Simulation summary

Formula, Space group, Case, Method, Result
Mo2Co3Ag, P-6m2, in the unit cell of Mo2Co3Ni, HSE12, magnetic moment per atom 1.20 μ_B/atom
CaBi2HfO6, R3, "biaxial ε_∥ = -1.2%, (0001) plane", HSE06, a 5.859 angstrom; c 15.12 angstrom; crystal density 8.118 g/cc; mean nearest-neighbour distance 2.139 angstrom; minimum first-shell distance around Bi 2.196 angstrom; largest Bi–ligand distance in the first coordination shell 2.654 angstrom